- monoclinic Zn2Be2TeS3 in #8: DFT-PBEsol bulk modulus 76 GPa
- hexagonal VYN2 in #194: DFT-PBEsol bulk modulus 236 GPa
- ZrRuIrAl in F-43m: DFT-PBEsol bulk modulus 224 GPa
- monoclinic Cd6TeSe5 in #8: bond-order (force field) bulk modulus 49 GPa
- triclinic GaScZnSe2STe in #1: DFT-PBEsol bulk modulus 28 GPa
- tetragonal InAlLi2Se4 in #82: HISS bulk modulus 39 GPa
- Sm3YO4Br4 in I4mm: SevenNet-0 (machine-learned potential) (remark: doubtful: it relaxed to a cell whose proportions differ from the given one's by over 8%) bulk modulus 23 GPa
- trigonal BiCaAsO6 in #149: MACE-MPA-0 (machine-learned potential) bulk modulus 102 GPa
- triclinic CdKSbBrF5 in #1: DFT-PBEsol bulk modulus 15 GPa
- Sc9Ni2Pd in Immm: PET-OMat-S (machine-learned potential) bulk modulus 63 GPa
- EuAg2GaGe in I4mm: DFT-PBEsol bulk modulus 78 GPa
- cubic RhRuZr2 in #225: DFT-PBEsol bulk modulus 189 GPa
- tetragonal Ru3Nb2Ti in #123: PET-OMAD-S (machine-learned potential) bulk modulus 230 GPa
- tetragonal Ba2HFI2 in #115: optB88-vdW bulk modulus 34 GPa
- tetragonal AlMnCr in #107: HISS bulk modulus 210 GPa
- LuCoSi in P4/nmm: DFT-PBEsol bulk modulus 118 GPa
- monoclinic AgLiCsCl2I in #4: DFT-PBEsol bulk modulus 9 GPa
- orthorhombic PtMo2Ta in #40: PET-MAD-S 1.6 (machine-learned potential) bulk modulus 207 GPa
- triclinic InB4PSbAs3 in #1: PET-OMAD-S (machine-learned potential) bulk modulus 109 GPa
- Ni2CuIn4 in I4/mmm: DFT-HSE06 bulk modulus 100 GPa
- SrNb2Se6 in C2/m: SevenNet-0 (machine-learned potential) bulk modulus 38 GPa
- orthorhombic Hg4SSe2Te in #65: DFT-r2SCAN bulk modulus 65 GPa
- trigonal WTiSSe3 in #156: rVV10 bulk modulus 47 GPa
- GaAl4As5 in R3m: PET-OMAD-S+D3(BJ) (machine-learned potential) bulk modulus 72 GPa
- Cu2ZnAsS4 in I-42m: PET-OMAD-S (machine-learned potential) bulk modulus 78 GPa
- tetragonal In2ScYN4 in #139: DFT-PBEsol bulk modulus 179 GPa
- trigonal Sn2ZrS5Se in #156: DFT (LDA) bulk modulus 42 GPa
- MoZrTa2Si2 in Fmm2: DFT-PBEsol bulk modulus 205 GPa
- tetragonal Zn3Pt in #123: PET-OMat-S (machine-learned potential) bulk modulus 94 GPa
- trigonal SnTaHfSe6 in #156: rVV10 bulk modulus 37 GPa
- rhombohedral InLiO2 in #166: MACE-MPA-0+D3(BJ) (machine-learned potential) bulk modulus 104 GPa
- rhombohedral LiGeP in #160: DFT-PBEsol bulk modulus 44 GPa